First-principles data

Crystal, Case, Theory, Remark, Core-level Zn 2p binding-energy shift (relative to its element's mean in the defect-free film) [eV]
InGaZnO₄ in the amorphous phase, "Zn atom (neighbours O at 1.87, 1.99, 2.06, 2.08 and 2.26 Å; nearest metal Ga at 2.90 Å), pristine, quenched model 5", HSE06 ΔSCF on r²SCAN geometries, not checked against measurements; a learned potential made the glass, -0.32